formula  symmetry  case  method  remark  result
InGaTe2  P3m1  -  SOGGA11  doubtful: it includes the strain energy of another functional's geometry  formation energy from the elements -0.26 eV per atom
Cd5Hg2S6Se  Imm2  +1% uniaxial strain along [100]  r2SCAN meta-GGA  -  calculated band gap 0.70 eV
Ag3As11  Cm  -2% biaxial strain in the (001) plane  DFT (PBEsol)  -  lowest ω_opt(Γ) (< 0 if imaginary) 30.73 cm-1
Au2SiTe3  Cmc2_1  -  HSE06+D3(BJ)  -  cell volume per atom 27.8 Å³/atom
Ti3MoRu2  P4/mmm  -  DFT (PBEsol)  -  DOS within ~0.2 eV of EF 0.660 states/eV per atom; Voigt–Reuss–Hill shear modulus 87.64 GPa; VRH Young's modulus 231.6 GPa; stiffness matrix element C11 358.7 GPa; stiffness matrix element C12 159.9 GPa; stiffness matrix element C13 134.1 GPa
ZnAlAsTe  R3m  -  HSE06 hybrid DFT  -  calculated band gap 1.86 eV
TaNb2Sb3  I41md  -  MACE-MPA-0 (machine-learned potential)  -  stiffness matrix element C44 79.47 GPa; Voigt-Reuss-Hill Poisson ratio ν_VRH 0.299; speed of sound (longitudinal, polycrystalline) 5.053 km/s; transverse wave speed cT in a polycrystalline solid 2.705 km/s; Debye temperature from elastic wave velocities 323.3 K
Cs2KRbAu2P2  Pm  4 GPa  HSE06 hybrid DFT  -  maximum distance from P to its first-shell neighbors 2.391 Å; volumetric change -13.67 %
zircon-type ScAsO4  I41/amd  -  PBEsol+U  -  calculated band gap 3.92 eV
ordered Ga0.5Al0.5Se  Pnma  in the GaAlTe2 lattice  DD-r2SCANH  doubtful: a control may not isolate what it is meant to, or may not be quite as described  calculated direct gap Eg,dir 2.674 eV
Ag2SrSnCl6  R3  -  r2SCAN meta-GGA  -  mass density 3.803 g/cc; nearest-neighbor distance averaged over all atoms 2.716 Å; cell length a 7.152 Å; unit-cell parameter c 18.77 Å; ⟨dNN⟩ (Sr site, 6-fold coordination) 2.915 Å
MoPt3  Pmmn  -  HSE06 hybrid DFT  -  calculated band gap 0.00 eV